First-principles data

Ru_6 on clean monoclinic WO3(001), lowest-energy isomer identified, without surface reaction
functional: r2SCAN+rVV10
remark: this method missed its lab check; an atom lies within the surface
energy to detach one atom as an isolated adatom: 1.41 eV

a 4-atom Mg cluster on α-cristobalite SiO2(101) with 2.4 OSiMe3 and 2.4 OH per nm², lowest form found, unreacted with the surface
functional: rev-vdW-DF2
remark: the same calculation in r2SCAN+rVV10 missed its lab check; an atom lies within the surface; may include a change of the surface itself; includes the cost of raising sunken adatoms to the surface; includes a change of depth between the clusters
energy to detach one atom as an isolated adatom: 0.38 eV

Mo_5 cluster on the clean NiAl(110) surface, lowest-energy isomer identified, without surface reaction
functional: RPBE
remark: the same calculation in r2SCAN+rVV10 missed its lab check
energy to detach one atom as an isolated adatom: 1.15 eV

supported Zn_6 cluster on the θ-TaN(0001) surface with a complete NH layer in the next N positions, lowest-energy isomer identified, without surface reaction
functional: r2SCAN+rVV10
remark: this method missed its lab check; a larger cell may hold a lower, longer shape; the program warned about an electronic state; the slab's magnetism may be an artefact; an idealized termination
energy to detach one atom as an isolated adatom: 1.29 eV

Mg_6 on clean Ge(100)-p(2×2) with buckled dimers, lowest-energy isomer identified, without surface reaction
functional: rev-vdW-DF2
remark: the same calculation in r2SCAN+rVV10 missed its lab check; an atom lies within the surface; may include a change of the surface itself; a larger cell may hold a lower, longer shape; rests on an intact structure that is metastable against reacting with the surface; the flat form isn't level
energy to detach one atom as an isolated adatom: -0.04 eV

adsorbed Ti cluster of size n = 3 on Rh(111), lowest-energy isomer identified, without surface reaction
functional: RPBE
remark: the same calculation in r2SCAN+rVV10 missed its lab check; rests on an intact structure that is metastable against reacting with the surface
energy to detach one atom as an isolated adatom: -0.35 eV

Mg_4 cluster on monolayer MoTe2, lowest-energy isomer identified, without surface reaction
functional: rev-vdW-DF2
remark: the same calculation in r2SCAN+rVV10 missed its lab check; the program warned about an electronic state
energy to detach one atom as an isolated adatom: 0.33 eV

Bi_6 cluster on the clean InP(110) surface, lowest-energy isomer identified, without surface reaction
functional: rev-vdW-DF2
remark: the same calculation in r2SCAN+rVV10 missed its lab check; may include a change of the surface itself
energy to detach one atom as an isolated adatom: 1.06 eV

Mg_6 cluster on the clean ZrN(100) surface, lowest-energy isomer identified, without surface reaction
functional: r2SCAN+rVV10
remark: this method missed its lab check; a larger cell may hold a lower, longer shape; the program warned about an electronic state
energy to detach one atom as an isolated adatom: 1.00 eV

a 5-atom Al cluster on bare Si(100), with buckled dimers (p(2×2)), lowest form found, unreacted with the surface
functional: r2SCAN+rVV10
remark: this method missed its lab check; the flat form isn't level
energy to detach one atom as an isolated adatom: 0.91 eV

4-atom Al cluster on the β-Si3N4(10-10) surface terminated by 4.5 NH2 and 4.5 NH per nm², lowest-energy isomer identified, without surface reaction
functional: DFT (PBEsol)
remark: the same calculation in r2SCAN+rVV10 missed its lab check; may include a change of the surface itself; an atom lies within the surface
energy to detach one atom as an isolated adatom: 1.86 eV